[r2SCAN+rVV10 with HSE06 band edges] Pm-3m BaZrO3 (100) on top of P4_12_12 TeO2 (101): valence offset (film less substrate) = 0.0232 eV, conduction offset (film less substrate) = 0.577 eV
[r2SCAN+rVV10] Fm-3m Au(111) on R-3c InF3(0001) (remark: this method failed a lab check: work of separation): work of separation = 0.362 J/m²
[r²SCAN] cubic N1 Ta1 Ti3 (#221): net moment = 0.00 μB per atom
[r2SCAN+rVV10] Fm-3m LaH2 (110) on a C2/c Nb2O5 (100) substrate (remark: this method failed a lab check: work of separation): work of separation = 1.37 J/m²
[r2SCAN+rVV10] P6_3/mmc MoTe2 (0001) on an I4/mmm Ca2ZnN2 (001) substrate: work of separation = 0.526 J/m², shortest distance across = 3.32 Å, interface dipole = 2.05 eV
[r2SCAN+rVV10] P-3m1 Ag2F (01-11) on a P2_1/m ZrS3 (001) substrate: shortest distance across = 2.70 Å, interface dipole = -0.0520 eV
[r2SCAN+rVV10] Fm-3m RbF(100) on P63/mmc MoS2(0001): work of separation = 0.253 J/m², shortest distance across = 3.49 Å, interface dipole = -0.294 eV
[r2SCAN+rVV10] Fm-3m Cu (100) on an I4_1/a CaWO4 (001) substrate (remark: this method failed a lab check: work of separation): work of separation = 0.721 J/m²